DFT results

HSE06 predicts that ordered Si0.125Ge0.875 (space group I-42m) has a calculated band gap Eg of 0.81 eV.
MS-PBEl predicts that PdAuNiSn2 (space group P3m1) (+0.5% (10-10) biaxial strain) has a D(E) averaged from about 0.2 eV below to about 0.2 eV above EF of 0.396 states/eV per atom.
PET-OMat-S (machine-learned potential) gives antifluorite Mg2C (+1.5% (110) biaxial strain) a strain-induced change in total energy of 3.044 meV/atom and an average in-plane stress (tensile positive) of 2.410 GPa.
r²SCAN+D3(BJ)-ATM gives V2Cu2C (space group R-3m) a calculated band gap Eg of 0.00 eV.